{"formula": "Au2Sn3", "sg": "P6_3/mmc, hexagonal", "case": "(0001) surface plane, 19.7 Å thick layer", "xc": "r²SCAN+rVV10", "remark": "doubtful", "electronic density of states near the Fermi level (within about 0.2 eV) [states/eV per atom]": 0.387}
{"formula": "CsLuTe2", "sg": "R-3m, rhombohedral", "case": "neutral Te interstitial, 28-atom supercell", "xc": "r²SCAN", "displacement d_max of the most displaced host atom [angstrom]": 1.302}